DFT results

Compound  Space group  Case  Functional  Result
K3TiF6  P21/c  -  a test of r2SCAN+U's magnetic order (no splitting calculated)  mean altermagnetic spin-splitting energy calculated with the HSE06 hybrid functional 0.000 eV
lithium oxide LiO2  No. 18  spin-unpolarized  r2SCAN+rVV10  crystal density 2.56 g/cc; cohesive energy 3.45 eV/atom
H3BO3  P6/m  -  GGA-PBE  calculated electronic band gap 5.80 eV
inverse spinel NiCo2O4  No. 74  -  r2SCAN+U  atomic volume 9.7 Å³ per atom
cesium zinc vanadium fluoride Cs2ZnVF6  No. 225  -  r2SCAN+U  atomic volume 15.3 Å³ per atom
iron molybdenum oxide Fe2MoO4  No. 74  -  r2SCAN+U  calculated electronic band gap 0.61 eV
lead cadmium titanium oxide PbCdTi2O6  No. 147  -  r²SCAN  bulk modulus B0 43 GPa
manganese vanadium oxide MnVO4  No. 109  -  r²SCAN  atomic volume 9.5 Å³ per atom